Calculated properties

HfNb3Ru2 (No. 123); DFT (LDA) (remark: doubtful: it includes the strain energy of another functional's geometry); alloy formation enthalpy from the P4/mmm parent compounds Hf2Ru and Nb2Ru 105.0 meV/atom